First-principles data

At the hybrid DFT (HSE06) level, P incorporated on the Si sublattice neighboring a vacant O site in hafnon (HfO4Si) (in its lowest form at each charge) (remark: a charge isn't stable at this strain; not checked against measurements) shows a strain-induced shift in formation energy under +2% in-plane biaxial strain on (001), q = -1, E_F = E_VBM of -84 meV.

At the hybrid DFT (HSE06) level, F incorporated on the C sublattice neighboring a vacant Si site in 4H-CSi (in its lowest form at each charge) (remark: it may have changed its form; not checked against measurements) shows a strain-induced shift in formation energy under +2% in-plane biaxial strain on (001), charge state q = 0 of -306 meV.

At the DFT (PBEsol) level, Be incorporated on the Ti sublattice in C54 Si2Ti (remark: it may have changed its form; not checked against measurements) shows a change in defect formation energy at +2% biaxial strain in the (001) plane of 53 meV.

At the hybrid DFT (HSE06) level, a vacant In site neighboring H in an interstitial position in CuAu-type In0.5Ga0.5As (an ordered alloy, in its lowest form at each charge) (remark: it may have changed its form; not checked against measurements) shows a strain-induced shift in formation energy under +2% in-plane biaxial strain on (001), charge state q = 0 of 102 meV.

According to hybrid DFT (HSE06), vanadium in an interstitial position in diamond cubic Si (in its lowest form at each charge) (remark: the spin is unsure; a charge isn't stable at this strain) has a strain-induced shift in formation energy under +2% in-plane biaxial strain on (001), charge state q = 0 of -105 meV.

At the hybrid DFT (HSE06) level, B on Si's site next to P on Si's site in beta-Si3N4 (P63/m) (in its lowest form at each charge) (remark: the supercell may bias an open shell's anisotropy; it may have changed its form; not checked against measurements) shows a strain-induced shift in formation energy under +2% in-plane biaxial strain on (001), q = +1, E_F = E_VBM of 212 meV.

At the hybrid DFT (HSE06) level, a vacancy of O next to a vacancy of O in HfZrO4 (Pc) (an ordered alloy, in its lowest form at each charge) (remark: the supercell may bias an open shell's anisotropy; a charge isn't stable at this strain; not checked against measurements) shows a strain-induced shift in formation energy under +2% in-plane biaxial strain on (001), q = +1, E_F = E_VBM of 51 meV.

At the hybrid DFT (HSE06) level, a vacancy of Si next to interstitial Li in α-quartz SiO2 (P3221) (in its lowest form at each charge) (remark: the supercell may bias an open shell's anisotropy; it may have changed its form; not checked against measurements) shows a strain-induced shift in formation energy under +2% in-plane biaxial strain on (001), q = -2, E_F = E_VBM of -270 meV.